Computed values

We ran HSE06 on r2SCAN geometries on a Ga atom (bonded to 4 O; 3.06 Å from the defect) at an O vacancy (charge +2; the missing O was bonded to 1 In, 1 Ga and 1 Zn; nearest metals Zn at 2.4 Å, Ga at 2.8 Å, In at 2.9 Å, Ga at 3.1 Å and Ga at 3.2 Å) in amorphous indium gallium zinc oxide with an atomic ratio of In:Ga:Zn = 1:2:1 (remark: such values missed their lab check; a learned potential made the glass; the sign means little, as η is near 1) and found that its quadrupole coupling C_Q of ⁷¹Ga is -16.7 MHz.
We ran LAK on r2SCAN geometries on a Ga atom (bonded to 5 O; to 4 O without the defect; 2.67 Å from the defect) at interstitial H (charge +1; as a hydroxyl; nearest metals Ga at 2.5 Å, In at 2.6 Å, Ga at 2.6 Å, Ga at 2.7 Å and In at 2.8 Å) in In-Ga-O in the amorphous phase (In:Ga at. ratio 1:1) (remark: such values missed their lab check; a learned potential made the glass; includes a lasting rearrangement of the glass) and found that its quadrupole coupling C_Q of ⁷¹Ga is 28.6 MHz.
When a Ga atom (bonded to 6 O at 1.88 to 2.29 Å) in Ga-Zn-O in the amorphous phase (Ga:Zn at. ratio 5:1) (melt-quench model no. 7, without defects) is calculated with LAK on r2SCAN geometries (remark: such values missed their lab check; a learned potential made the glass), the quadrupole coupling C_Q of ⁷¹Ga is 28.5 MHz.
When a Ga atom (bonded to 4 O; 3.43 Å from the defect) at interstitial H (charge -1; as a hydroxyl; nearest metals Zn at 2.4 Å, In at 2.5 Å, Zn at 2.7 Å, In at 2.8 Å and In at 3.0 Å) in amorphous In-Ga-Zn oxide (In:Ga:Zn = 4:1:1) is calculated with HSE06 on r2SCAN geometries (remark: such values missed their lab check; a learned potential made the glass; it may ionize in a larger cell; metals trap two of the electrons, and in HSE06 such forms are almost never as stable as charge +1), the quadrupole coupling C_Q of ⁷¹Ga is 11.4 MHz.
When a Ga atom (with a share of the trapped electrons; neighbours O at 1.91, 2.01, 2.01, 2.09 and 2.13 Å; nearest metal Ga at 2.73 Å; 1.72 Å from the defect) at an O vacancy (charge 0; the missing O was bonded to 4 Ga; nearest metals Ga at 1.2 Å, Ga at 1.7 Å, Ga at 2.2 Å, Ga at 2.5 Å and Ga at 3.5 Å) in a-Ga2O3 is calculated with HSE06 on r2SCAN geometries (remark: such values missed their lab check; a learned potential made the glass), the quadrupole coupling C_Q of ⁷¹Ga is -5.7 MHz and the field-gradient asymmetry η is 0.41.
When a Ga atom (bonded to 4 O; 3.20 Å from the defect) at an O vacancy (charge +2; the missing O was bonded to 2 Ga and 1 Zn; nearest metals Zn at 1.8 Å, Ga at 2.0 Å, Ga at 2.4 Å, Ga at 3.0 Å and Zn at 3.2 Å) in Ga-Zn-O in the amorphous phase (Ga:Zn at. ratio 1:1) is calculated with r²SCAN (remark: such values missed their lab check; a learned potential made the glass), the quadrupole coupling C_Q of ⁷¹Ga is 22.4 MHz and the field-gradient asymmetry η is 0.51.
When a Ga atom (bonded to 5 O at 1.86 to 2.07 Å) in amorphous In-Ga-Zn oxide (In:Ga:Zn = 2:3:1) (defect-free, quenched sample 6) is calculated with r2SCAN with semicore states (remark: such values missed their lab check; a learned potential made the glass), the quadrupole coupling C_Q of ⁷¹Ga is 13.3 MHz.
When a Ga atom (with a share of the trapped electrons; neighbours O at 1.84, 1.86 and 1.92 Å; nearest metal Ga at 2.42 Å; 2.21 Å from the defect) at an O vacancy (charge 0; the missing O was bonded to 3 Ga; nearest metals Ga at 1.7 Å, Ga at 2.2 Å, Ga at 2.2 Å, Ga at 3.4 Å and Ga at 3.5 Å) in In-Ga-O in the amorphous phase (In:Ga at. ratio 1:5) is calculated with r²SCAN (remark: such values missed their lab check; a learned potential made the glass; includes a lasting rearrangement of the glass), the quadrupole coupling C_Q of ⁷¹Ga is -26.7 MHz and the field-gradient asymmetry η is 0.43.